Calculated properties

* the reaction H2* → 2 H* on Ru(10-15) precovered with 2.4 (EtCp) per nm², 1.69 nm² cell: harmonic transition-state theory on optB88-vdW//rev-vdW-DF2 (remark: the same calculation in rev-vdW-DF2 missed its lab check on clean surfaces' barriers; it may split as it lands) log10(k1/s⁻¹), forward step, T = 200 °C 12.9, log10(k1/s⁻¹), forward step, T = 300 °C 13.0, log10(k1/s⁻¹), forward step, T = 400 °C 13.0
* elementary step CHC* + * → C2* + H* on Mo(110): harmonic transition-state theory on r2SCAN+rVV10//rev-vdW-DF2 (remark: the same calculation in rev-vdW-DF2 missed its lab check on barriers) log10(k1/s⁻¹), forward step, T = 200 °C 3.6, log10(k1/s⁻¹), forward step, T = 300 °C 5.3, log10(k1/s⁻¹), forward step, T = 400 °C 6.5, log10 of the site-normalized backward rate constant in s⁻¹ at unit coverages, 300 °C 2.6